With PBE, we obtain for the (111) surface of L12 NiPt3 in Pm-3m an E_surf of 1.60 J m-2. With r2SCAN, we obtain for the (10-14) surface of TbAlCH in R-3m an E_surf of 1.40 J m-2. Calculations on a (010)-oriented NbSn2 surface in Fddd with r2SCAN+rVV10 yield an E_surf of 1.40 J m-2. With r2SCAN, we obtain for the (10-13) surface of TiTc4OsN2 in P-6m2 an E_surf of 2.99 J m-2. Calculations on the (100) facet of potarite (PdHg) with r2SCAN yield an E_surf of 1.01 J m-2. With r2SCAN, we obtain for a (0001)-oriented TiAsSeS surface in P-3m1 an E_surf of 0.05 J m-2. With r2SCAN, we obtain for a (101)-oriented titanium diphosphide surface in Pnma an E_surf of 1.17 J m-2. Calculations on a (041)-oriented Mg3PdPt4 surface in Pbam with r2SCAN yield an E_surf of 1.46 J m-2. Calculations on the (10-10) surface of Ba3ScTe5 in P63/mcm with r2SCAN+rVV10 yield an E_surf of 0.50 J m-2. Calculations on a (10-10)-oriented trigonal barium disilicide surface in P-3m1 with PBE yield an E_surf of 0.57 J m-2. Calculations on the (010) surface of BaGa in Cmcm with r2SCAN+rVV10 yield an E_surf of 0.39 J m-2. With r2SCAN+rVV10, we obtain for a (110)-oriented perovskite CaNiH3 surface (another cut, no spin) an E_surf of 1.27 J m-2. With PBE, we obtain for a (0001)-oriented NaTa3N4 surface in P-3m1 (another cut) an E_surf of 1.40 J m-2. Calculations on the (001) surface of PaAsSe in P4/nmm with r2SCAN+rVV10 yield an E_surf of 0.58 J m-2. Calculations on a (001)-oriented Hf2Pb surface in P4/nmm with r2SCAN+rVV10 yield an E_surf of 0.25 J m-2. With r2SCAN, we obtain for a (0001)-oriented SrCu3Zn2 surface in P6/mmm an E_surf of 1.14 J m-2. With r2SCAN, we obtain for a (001)-oriented LaIrSi2 surface in Cmcm an E_surf of 1.33 J m-2. Calculations on a (13-1)-oriented TlBiCl6 surface in C2/m with vdW-DF3-opt2 (remark: perhaps lowered by a distortion) yield an E_surf of 0.18 J m-2. Calculations on a (110)-oriented ZrNbGe surface in Pnma with r2SCAN yield an E_surf of 2.20 J m-2. With r2SCAN, we obtain for a (0001)-oriented YZr2W3Re3 surface in P-3m1 (another cut) an E_surf of 2.41 J m-2. Calculations on the (0001) surface of CaAl2Si2 in P-3m1 with r2SCAN+rVV10 yield an E_surf of 1.03 J m-2. With r2SCAN+rVV10, we obtain for the (20-21) surface of ThNi2H2 in P6/mmm (no spin) an E_surf of 1.69 J m-2. With r2SCAN+rVV10, we obtain for a (01-15)-oriented ThB2C surface in R-3m an E_surf of 2.23 J m-2. With r2SCAN+rVV10, we obtain for a (011)-oriented BaPd2 surface in Imma an E_surf of 0.67 J m-2. With PBE, we obtain for a (10-11)-oriented LiSrPt surface in P63/mmc an E_surf of 0.60 J m-2. Calculations on a (110)-oriented ordered Mg0.5Hg0.5 surface in Pm-3m with PBE yield an E_surf of 0.51 J m-2. Calculations on a (001)-oriented KHf8Os6Au4 surface in P4/mmm (another cut) with r2SCAN yield an E_surf of 0.45 J m-2. With PBE, we obtain for a (111)-oriented antiperovskite La3InN surface an E_surf of 0.95 J m-2. With PBE, we obtain for the (110) surface of BaPtSi3 in I4mm an E_surf of 0.77 J m-2. Calculations on a (103)-oriented NaCu2Se2 surface in I4/mmm with PBE yield an E_surf of 0.22 J m-2. Calculations on a (10-10)-oriented 1T'''-molybdenum disulphide surface in P31m with r2SCAN+rVV10 yield an E_surf of 0.73 J m-2. Calculations on a (101)-oriented LiZnVS4 surface in I-4 with r2SCAN+rVV10 (remark: may be polar) yield an E_surf of 0.38 J m-2.